monoclinic Au2In2S3Te [#5] | SG4 | theoretical smallest direct gap 0.946 eV
monoclinic Pb3Zn4Te7 [#8] | DFT (PBEsol) | theoretical smallest direct gap 0.872 eV
trigonal W3S5Se [#156] | DD-r²SCANH | theoretical smallest direct gap 1.823 eV
zinc-blende BeS [F-43m] | optPBE-vdW | theoretical smallest direct gap 5.732 eV
tetragonal CsBe4P3 [#123] | r2SCAN meta-GGA | theoretical smallest direct gap 1.214 eV
triclinic C10H14O4Pt [#2], pressurized to 6 GPa | HSE06 hybrid DFT | theoretical smallest direct gap 3.188 eV
Y3Sc3Ga2N8 [R3m] | HSE06 hybrid DFT | theoretical smallest direct gap 1.958 eV
SnSSe [Pm] | HSEsol | theoretical smallest direct gap 1.444 eV
rhombohedral Ga4AlP5 [#160], (0001) plane strained biaxially by +2.4% | r2SCAN meta-GGA | theoretical smallest direct gap 1.624 eV
Ti2PtS6 [C2/m], at 6 GPa | HSE06+D3(BJ) | theoretical smallest direct gap 0.385 eV
Mg4ZnSeTe4 [Cm] | HSE06 hybrid DFT | theoretical smallest direct gap 2.865 eV
orthorhombic Al5As4Sb [#44] | HSE06 hybrid DFT | theoretical smallest direct gap 1.540 eV
C8H6F3NO [P-1], at 4.5 GPa | GW (G₀W₀@HSE06) | theoretical smallest direct gap 5.685 eV
monoclinic Mg2Zn2S2TeSe [#6], cell parameters taken from Mg2Cd2S2TeSe | HSE06 hybrid DFT | theoretical smallest direct gap 1.868 eV | median energy of the optical transitions 6.465 eV
tetragonal NOClF4 [#108], pressurized to 1 GPa | HSE06+D3 | theoretical smallest direct gap 3.744 eV | hole mass (harmonic mean over directions) 6.268 m_e
Ag2CuAsO4 [P1] | B1WC | theoretical smallest direct gap 1.701 eV